First-principles data

* ordered Mg<sub>0.4</sub>Cd<sub>0.6</sub>S<sub>0.8</sub>Se<sub>0.2</sub> (space group #44): PET-OMAD-S (machine-learned potential) shear modulus (Hill average) 16.09 GPa, Young's modulus (Hill average) 44.06 GPa, Poisson's ratio (Hill average) 0.369, longitudinal speed of sound in a polycrystal 4.391 km/s, transverse speed of sound in a polycrystal 2.001 km/s, elastic Debye temperature 231.2 K